Bi₂RuAlO₆ [#123], P = 8 GPa; PBEsol+U; total magnetic moment per atom: 0.08 μ_B/atom
ordered Mg₀.₂₅Cd₀.₇₅S₀.₅Se₀.₅ [#156]; PBE; formation enthalpy: -0.78 eV/atom